Calculated properties

YZr2TaSnC3 in P63mc / r2SCAN / net magnetic moment μ 0.00 μB/atom
tetragonal MgN₄SiW in No. 82 / r2SCAN / net magnetic moment μ 0.00 μB/atom
tetragonal Cu₄Ti₅ in No. 139 / r2SCAN / net magnetic moment μ 0.00 μB/atom
triclinic CoFe₂NiP₈ in No. 1 / r2SCAN (remark: the magnetic order is undecided) / net magnetic moment μ 0.08 μB/atom
tetragonal Hf₂Sb₂Ta in No. 139 / r2SCAN / net magnetic moment μ 0.00 μB/atom
orthorhombic As₅CsSi₃Zn in No. 17 / HSE06+D3 / net magnetic moment μ 0.00 μB/atom
orthorhombic La₂Ni₄ScZr in No. 25 / r2SCAN / net magnetic moment μ 0.00 μB/atom
cubic C₈Hf₇Th in No. 225 / LDA / net magnetic moment μ 0.00 μB/atom